According to r2SCAN+rVV10, HgAl2TeSe3 in P1 has a Hg-site Vzz of -9.04 ×10²¹ V/m², an asymmetry parameter η of the Hg EFG tensor of 0.42, a magnitude of the Hg quadrupole coupling constant of 84.6 MHz and a highest zero-field quadrupole resonance frequency of the Hg nuclei of 43.5 MHz.
At the r2SCAN+U level, EuCuSeF in P4/nmm shows a paramagnetic Curie–Weiss temperature of 0.75 K.
According to r²SCAN, BaLaFe2O6 in P4/mmm has a paramagnetic Curie–Weiss temperature of -37 K.
According to r2SCAN+rVV10, CsAuI2Cl2 in P21/c has a magnitude of the Au quadrupole coupling constant of 134 MHz and a highest zero-field quadrupole resonance frequency of the Au nuclei of 69.4 MHz.
At the r2SCAN shifted to the HSE06 gap level, RbKBiF6 in P-31c shows a calculated excess of the optical onset over the energy gap of 0.09 eV, a direct-transition absorption onset at α = 10 × 10⁴ cm⁻¹ of 1.64 eV and a theoretical maximum power conversion efficiency of a 0.5 μm thick solar cell from direct absorption of 2.5 %.
At the r2SCAN+U level, eveite (Mn2(AsO4)(OH)) (at 300 K) shows a heat-capacity-weighted relative anharmonic linewidth (% of phonon frequency) of 3.2.
At the r²SCAN level, PtTl2 in I4/mcm shows a Pt-site Vzz of -14.7 ×10²¹ V/m² and an asymmetry parameter η of the Pt EFG tensor of 0.00.
At the r2SCAN+rVV10 level, the cubic ScAl3(110)/cubic Sc4C3(110) interface shows an interface dipole of 0.85 eV.
At the r2SCAN+SOC level, NbMnFeGe in F-43m shows a Mn orbital moment for magnetization along the c axis of 0.024 μB, a Fe orbital moment for magnetization along the c axis of 0.050 μB, an orbital moment of Mn for a-axis magnetisation of 0.014 μB and an orbital moment of Fe for a-axis magnetisation of 0.039 μB.
According to r²SCAN, the 197Au nuclear gamma resonance (NGR) spectrum of Ba2AuGa4Ge3 in P-4m2 has a quadrupole splitting (QS) at the Au site of -1.54 mm/s, an Au-site Vzz of -14.5 ×10²¹ V/m² and an asymmetry parameter η of the Au EFG tensor of 0.00.
According to r2SCAN with HSE06's shift, a-Sb13Te49Se38 has a calculated Eg (Tauc) of 0.988 eV and a RI at 1550 nm of 3.650.
According to r²SCAN, ScIr2Ga2 in P4/mbm has an Ir-site Vzz of -18.4 ×10²¹ V/m² and an asymmetry parameter η of the Ir EFG tensor of 0.24.
According to GGA-PBE, pyrochlore Cd2Re2O7 has a Re spin moment of 0.00 μB.
At the r²SCAN level, the 193Ir nuclear gamma resonance (NGR) spectrum of Sc2IrPd3Sn4 in P-4m2 shows a quadrupole splitting (QS) at the Ir site of -1.92 mm/s, an Ir-site Vzz of -12.4 ×10²¹ V/m² and an asymmetry parameter η of the Ir EFG tensor of 0.00.
According to r2SCAN with HSE06 band edges, Cl on O's site in Rb2PbO3 in Pnma (site 4c at 0.34 0.25 0.39, in the growth that favours it most) (remark: further charges may be stable) has an energy of formation for net charge +1 with the electron chemical potential at the VBM of -0.39 eV.
At the r²SCAN level, the neutral v_Pt defect in NiPtSi2 in P2_1/m (Pt-rich) (remark: ends as Ni on Pt's site, 4.3 Å from a vacancy of Ni) shows an E_f of 2.16 eV.
At the HSE level, Te on Sb's site in RhSbS3 in Pnma (remark: further charges may be stable) shows a (+/−) defect level above the top of the valence band of 0.64 eV and a (+/−) defect level below the bottom of the conduction band of 0.60 eV.
At the r2SCAN+SOC level, p-type transport in AgCu3In4Te8 in P1 (remark: The undoped crystal's own electrons and holes change the coefficient by 10 μV/K or more up to 10¹⁸ per cm³ at 600 K and up to 10¹⁹ at 900 K, and the second set's often at heavier doping and lower temperature too. Those values, of which some even have their sign reversed, hang on the gap, and on giving electrons and holes the same relaxation time. r2SCAN usually makes a gap too narrow. HSE06 gives these bands a gap of 0.75 eV) shows a thermoelectric power (TEP) at 300 K with doping of 1e+21 per cubic centimetre of 27 uV/K.
According to HSE06+SOC, electrons in the conduction band of β-LaSc3(BO3)4 in R32 (remark: The electrons are so heavy that they may hop rather than move in bands, which the calculation assumes) has a thermoelectric power (TEP) at 900 K with doping of 1e+18 per cubic centimetre of -847 uV/K, a thermoelectric power (TEP) at 900 K with doping of 1e+19 per cubic centimetre of -648 uV/K, a thermoelectric power (TEP) at 900 K with doping of 1e+20 per cubic centimetre of -450 uV/K and a thermoelectric power (TEP) at 900 K with doping of 1e+21 per cubic centimetre of -250 uV/K.
At the r2SCAN+SOC level, SrCr2As2 in I4/mmm shows a Cr orbital moment for magnetization along the c axis of -0.008 μB and an orbital moment of Cr for a-axis magnetisation of -0.012 μB.
According to r2SCAN+SOC, LaMn2Al2C in P4/mmm has a magnetocrystalline anisotropy coefficient of -0.13 MJ/m³ and an E_MCA of -0.039 meV per magnetic atom.
According to HSEsol, cubic V3Si has a formation energy of -0.58 eV atom⁻¹. In the lab, V3Si (Pm-3n) shows a formation enthalpy of -36.9 kcal/mol, or -0.4 eV/atom (298 K).
According to r2SCAN+SOC, Mn2CoGaC in P4/mmm has a magnetocrystalline anisotropy coefficient of -0.47 MJ/m³ and an E_MCA of -0.058 meV per magnetic atom.
At the r²SCAN level, Ba2PdAuAl4 in Amm2 shows an Au-site Vzz of 20.4 ×10²¹ V/m² and an asymmetry parameter η of the Au EFG tensor of 0.56.